DFT results

fcc Au(111) / bcc W(110) junction, layers bottom-up, 14:15 surface cells, max. strain 1.3%, close-packed directions parallel / RPBE (remark: the same calculation in r2SCAN missed its lab check; an idealized interface) / work of adhesion (between the lower Au and the upper W): 2.55 J/m²
amorphous SiO₂ with a surface OH density of 4.1 nm⁻², N atom (in C8H25N4Sn; bonded to 2 C and Sn; one of 2 alike) of reacted Sn(NMe2)4 (turned into C8H25N4Sn (with H from the slab, on O)), adsorbed at a surface density of 0.69 × 10¹⁴ per cm² / PBEsol ΔSCF on r2SCAN+rVV10 geometries (remark: not checked against measurements; one small patch, and a learned potential made the glass; the surface is metastable, as it has a lower form; other products may be lower) / core-level N 1s binding-energy shift (relative to N bonded to 2 C and Sn in gaseous Sn(NMe2)4): -0.19 eV
In₂O₃ with an amorphous structure, In atom (bonded to 6 O and 1 H; to 6 O without the defect; 2.03 Å from the defect) at interstitial H (charge -1; as H on metal; nearest metals In at 1.9 Å, In at 2.0 Å, In at 2.9 Å, In at 3.0 Å and In at 3.2 Å) / r²SCAN (remark: not checked against measurements; a learned potential made the glass; usually not the lowest form at this charge; without the cell's charged background, about 0.2 eV higher per unit of positive charge; with the core hole its sign may differ) / initial-state In 1s binding-energy shift (relative to its element's mean in the defect-free film): 0.17 eV / initial-state In 1s binding-energy shift (relative to the same atom without the defect): 0.11 eV
gaseous CoHCl / ωB97M-V//ωB97X-D3(BJ) / ground-state spin multiplicity: 4
process MoOF₄(g) + e⁻ → MoOF₃(g) + F⁺(g) + 2e⁻ / CCSD(T)//ωB97X-D3(BJ) (remark: not checked against measurements; some of this molecule's thresholds have a large triples correction) / thermochemical threshold energy at 0 K: 21.73 eV
the reaction CH3CH2C(C)O* + O* → CH3CHC(C)O* + OH* on Mo(321) / rev-vdW-DF2 / C-H distance in the transition state (breaking bond): 1.45 Å / H-O distance in the transition state (forming bond): 1.22 Å / magnitude of the transition state's imaginary frequency (rigid slab): 1415 cm-1 / net Bader charge on the adsorbate in the transition state: -2.24 e / zero-point correction to the forward barrier: -0.16 eV
Ge(111) with a single hydrogen atom chemisorbed on each first-layer germanium atom, etch step (*Ge)3GeH + HBr(g) → (*Ge)3GeBr + H2(g) (HBr replacing H), cell area 1.25 nm² / r2SCAN+rVV10 / length of the new Ge-Br bond in the product: 2.36 Å
Ir_Si in TiSi₂(111) (C54 phase, Si termination, depth 0.6 Å), Ir relaxes to an off-site position, axes chosen so that a < b < c / rev-vdW-DF2 (remark: this method missed its lab check on pure metals; the clean surface is partly reconstructed; metastable, as a structure with a displaced host atom lies lower) / substitution energy (Ir taken from solid Ir, Si returned to solid Si): 0.53 eV / segregation energy (from the like site 4.4 Å deep, negative if this site is favored): -0.06 eV